Calculated properties

When an O atom (bonded to 2 Ga and 1 Zn; 3.64 Å from the defect) at interstitial H (charge -1; as a hydroxyl; nearest metals Ga at 2.4 Å, Ga at 2.7 Å, Ga at 2.7 Å, In at 2.7 Å and In at 2.8 Å) in amorphous multicomponent oxide with In, Ga and Zn cations in a mole ratio of 1:3:2 is calculated with HSE06 on r²SCAN geometries (remark: such values missed their lab check; a learned potential made the glass; metals trap two of the electrons, and in HSE06 such forms are almost never as stable as charge +1), the quadrupole coupling C_Q of ¹⁷O is 4.56 MHz.
We ran HSE06 on r²SCAN geometries on an O atom (bonded to 3 Ga; 3.34 Å from the defect) at interstitial H (charge -1; as a hydroxyl; nearest metals Ga at 2.4 Å, Ga at 2.6 Å, Ga at 2.6 Å, Ga at 2.7 Å and Ga at 2.8 Å) in amorphous Ga2O3 (remark: such values missed their lab check; a learned potential made the glass; metals trap two of the electrons; includes a lasting rearrangement of the glass) and found that its quadrupole coupling C_Q of ¹⁷O is 5.04 MHz.
When an O atom (bonded to 3 In; to 4 In without the defect; 3.11 Å from the defect) at interstitial H (charge -1; as a hydroxyl; nearest metals Zn at 2.5 Å, In at 2.7 Å, In at 2.9 Å, In at 2.9 Å and In at 3.1 Å) in amorphous In-Zn-O with In:Zn = 5:1 is calculated with LAK on r²SCAN geometries (remark: such values missed their lab check; a learned potential made the glass; it may ionize in a larger cell; metals trap two of the electrons, and in HSE06 such forms are almost never as stable as charge +1; includes a lasting rearrangement of the glass), the quadrupole coupling C_Q of ¹⁷O is 2.97 MHz.
When an O atom (bonded to 1 In and 2 Ga; 3.12 Å from the defect) at an O vacancy holding one H (charge -1; as H on metal; the missing O was bonded to 1 In and 2 Ga; nearest metals Ga at 1.7 Å, Ga at 1.9 Å, In at 1.9 Å, In at 3.2 Å and In at 3.3 Å) in amorphous In-Ga-O with In:Ga = 2:1 is calculated with LAK on r²SCAN geometries (remark: such values missed their lab check; a learned potential made the glass; it may ionize in a larger cell; metals trap two of the electrons, and in HSE06 such forms are almost never as stable as charge +1), the quadrupole coupling C_Q of ¹⁷O is 4.84 MHz.
We ran HSE06 on r²SCAN geometries on an O atom (bonded to 2 In and 1 Ga; 3.68 Å from the defect) at interstitial H (charge -1; as H on metal; nearest metals In at 1.7 Å, In at 2.3 Å, Ga at 3.0 Å, In at 3.1 Å and Ga at 3.1 Å) in amorphous In-Ga-O with In:Ga = 1:2 (remark: such values missed their lab check; a learned potential made the glass; usually not the lowest form at this charge) and found that its quadrupole coupling C_Q of ¹⁷O is 4.28 MHz.
We ran LAK on r²SCAN geometries on an O atom (bonded to 2 In and 2 Zn; to 1 In and 2 Zn without the defect; 2.81 Å from the defect) at an O vacancy holding one H (charge +1; as H on metal; the missing O was bonded to 2 In and 2 Zn; nearest metals Zn at 1.5 Å, In at 2.2 Å, In at 2.3 Å, Zn at 2.3 Å and Zn at 3.4 Å) in amorphous multicomponent oxide with In, Ga and Zn cations in a mole ratio of 3:1:1 (remark: such values missed their lab check; a learned potential made the glass) and found that its quadrupole coupling C_Q of ¹⁷O is 3.42 MHz.
When an O atom (bonded to 3 In and 1 Ga; 3.00 Å from the defect) at interstitial H (charge -1; as a hydroxyl; nearest metals In at 2.4 Å, Ga at 2.6 Å, In at 2.8 Å, Ga at 3.1 Å and Ga at 3.3 Å) in amorphous In-Ga-O with In:Ga = 1:1 is calculated with LAK on r²SCAN geometries (remark: such values missed their lab check; a learned potential made the glass; metals trap two of the electrons, and in HSE06 such forms are almost never as stable as charge +1), the quadrupole coupling C_Q of ¹⁷O is -2.04 MHz.
We ran LAK on r²SCAN geometries on an O atom (bonded to 2 Ga and 1 Zn; 2.80 Å from the defect) at interstitial H (charge -1; as H on metal; nearest metals Ga at 1.6 Å, Ga at 2.5 Å, Ga at 2.9 Å, Ga at 3.0 Å and Ga at 3.2 Å) in amorphous Ga-Zn-O with Ga:Zn = 2:1 (remark: such values missed their lab check; a learned potential made the glass; usually not the lowest form at this charge) and found that its quadrupole coupling C_Q of ¹⁷O is 5.55 MHz.
We ran HSE06 on r²SCAN geometries on an O atom (bonded to 4 Zn at 1.87 to 2.27 Å) in amorphous Ga-Zn oxide (Ga:Zn = 1:5) (defect-free, quenched sample 6) (remark: such values missed their lab check; a learned potential made the glass) and found that its quadrupole coupling C_Q of ¹⁷O is -3.21 MHz.
We ran r²SCAN on an O atom (bonded to 1 In and 3 Zn at 2.00 to 2.20 Å) in amorphous In-Zn-O with In:Zn = 1:2 (quenched, defect-free, sample ID 3) (remark: such values missed their lab check; a learned potential made the glass) and found that its quadrupole coupling C_Q of ¹⁷O is -2.84 MHz and its field-gradient asymmetry η is 0.70.
When an O atom (bonded to 3 Ga; 3.52 Å from the defect) at an O vacancy holding two H (charge 0; as two H on metals; the missing O was bonded to 3 Ga; nearest metals Ga at 1.7 Å, Ga at 1.9 Å, Ga at 2.1 Å, Zn at 2.9 Å and Ga at 3.0 Å) in amorphous Ga-Zn-O with Ga:Zn = 5:1 is calculated with r²SCAN (remark: such values missed their lab check; a learned potential made the glass), the quadrupole coupling C_Q of ¹⁷O is 3.60 MHz and the field-gradient asymmetry η is 0.87.
We ran LAK on r²SCAN geometries on an O atom (of a hydroxyl; neighbours Zn at 2.12 Å (which has 4 O), In at 2.13 Å (5 O), In at 2.25 Å (6 O); H at 1.023 Å; 1.02 Å from the defect) at interstitial H (charge +1; as a hydroxyl; nearest metals In at 2.6 Å, In at 2.7 Å, In at 2.7 Å, Zn at 2.8 Å and In at 2.9 Å) in amorphous In-Zn-O with In:Zn = 2:1 (remark: such values missed their lab check; a learned potential made the glass; includes a lasting rearrangement of the glass) and found that its quadrupole coupling C_Q of ¹⁷O is -3.28 MHz and its field-gradient asymmetry η is 0.15.